Task: estimate the r²SCAN+rVV10 result for the (310) facet of NaPb<sub>4</sub>S<sub>5</sub> (sodium lead sulfide) (I4/m).
Answer: specific surface energy 0.39 J/m2

Task: estimate the DFT-r2SCAN result for the (112) facet of TaCoP (tantalum cobalt phosphide) (Pnma).
Answer: specific surface energy 2.05 J/m2

Task: estimate the DFT-r2SCAN result for the ordered In<sub>0.25</sub>Ga<sub>0.75</sub>N(230) surface (Pmn2<sub>1</sub>).
Answer: specific surface energy 1.79 J/m2

Q: What does DFT-r2SCAN give for the (0001) facet of KLaSe<sub>2</sub> (potassium lanthanum selenide) (R-3m)?
A: The specific surface energy is 0.45 J/m2.

Q: What does DFT-r2SCAN give for the (100) facet of RbInTe<sub>2</sub> (rubidium indium telluride) (I4/mcm)?
A: The specific surface energy is 0.19 J/m2.

Q: What does DFT-r2SCAN give for the (102) surface of Li4SrPt (Pmma)?
A: The specific surface energy is 0.51 J/m2.

Q: What does r²SCAN+rVV10 give for the (11-1) surface of Ag2CdSnTe3S (Cm)?
A: The specific surface energy is 0.44 J/m2.

Q: What does r²SCAN+rVV10 give for the (100) surface of AcIr2In2 (P4/nmm)?
A: The specific surface energy is 1.36 J/m2.

Task: estimate the DFT-r2SCAN result for the ordered MgSe<sub>0.2</sub>S<sub>0.8</sub>(112) surface (I4/mmm).
Answer: specific surface energy 0.52 J/m2

Task: estimate the DFT-r2SCAN result for the Ag<sub>4</sub>HgGe<sub>2</sub>S<sub>7</sub>(11-1) surface (Cc) (remark: may be polar).
Answer: specific surface energy 0.32 J/m2

Q: What does DFT-r2SCAN give for the (100) surface of SrZrSi2O7 (P21/c)?
A: The specific surface energy is 0.96 J/m2.

Q: What does r²SCAN+rVV10 give for the (001) facet of KLiZnS<sub>2</sub> (potassium lithium zinc sulfide) (I-4m2)?
A: The specific surface energy is 0.44 J/m2.

Q: What does DFT-r2SCAN give for the (001) surface of Sc2CoGa8 (P4/mmm) (no spin)?
A: The specific surface energy is 1.10 J/m2.

Q: What does r²SCAN+rVV10 give for the Rb<sub>3</sub>SbSe<sub>4</sub>(210) surface (Pnma)?
A: The specific surface energy is 0.29 J/m2.

Task: estimate the DFT-r2SCAN result for the (101) facet of YPt<sub>3</sub>Si (yttrium platinum silicide) (P4mm).
Answer: specific surface energy 1.65 J/m2

Q: What does DFT-r2SCAN give for the (001) facet of Sc-Hf-Sn compound ScHf<sub>2</sub>Sn (Cmcm)?
A: The specific surface energy is 1.52 J/m2.

Q: What does r²SCAN+U give for the (10-11) facet of Cs<sub>4</sub>ZnP<sub>2</sub> (cesium zinc phosphide) (R-3m)?
A: The specific surface energy is 0.17 J/m2.

Task: estimate the DFT-r2SCAN result for the (100) surface of Zr2Co6C (Fm-3m).
Answer: specific surface energy 2.36 J/m2

Task: estimate the r²SCAN+rVV10 result for the (010) facet of silicon monoselenide (SiSe) (Pmna).
Answer: specific surface energy 0.09 J/m2

Task: estimate the DFT-r2SCAN result for the (101) surface of SrPd2Zn2 (I4/mmm).
Answer: specific surface energy 1.05 J/m2

Task: estimate the r²SCAN+rVV10 result for the In<sub>5</sub>PbSb<sub>3</sub>Te(120) surface (P1).
Answer: specific surface energy 0.58 J/m2

Q: What does DFT-r2SCAN give for the stannite Cu<sub>2</sub>HgGeS<sub>4</sub>(101) surface?
A: The specific surface energy is 0.45 J/m2.

Task: estimate the DFT-r2SCAN result for the ordered Ga<sub>0.5</sub>Al<sub>0.5</sub>Sb(112) surface (P-4m2).
Answer: specific surface energy 0.61 J/m2

Q: What does DFT-r2SCAN give for the Sr<sub>4</sub>LaO(BO<sub>3</sub>)<sub>3</sub>(130) surface (Cm)?
A: The specific surface energy is 0.89 J/m2.